Simulation summary

Task: estimate the LAK on r²SCAN geometries result for an O atom (bonded to 1 Ga and 3 Zn at 1.90 to 2.00 Å) in InGaZnO₄ in a low-density amorphous state at 5.24 g/cm³ (sample 4, generated by quenching, no defect introduced) (remark: such values missed their lab check; a learned potential made the glass).
Answer: quadrupole coupling C_Q of ¹⁷O 1.34 MHz